Computed values

| Formula | Case | Theory | Remark | Equilibrium defect charge at E$_F$ − E$_V$ = 0, referenced to the 4H-SiC valence band [e] | Equilibrium charge state at E$_F$ = E$_C$ in 4H-SiC [e] |
|---|---|---|---|---|---|
| interstitial C near the interface between nitrided SiO$_2$ and the polar faces of 4H-SiC | 2.2 Å into the amorphous SiO2 from interface 2, the C face, (000-1), of 4H-SiC against nitrided SiO2, bonded to 1 O + 1 Si at charge +2, bonded to 1 O + 2 Si at charge -2 | HISS | one site in one model; shallow levels aren't counted; includes a wider rearrangement of the stack; its rebonding leaves an atom further out short of a bond; the defect moves or rebonds away from this site | 2 | -2 |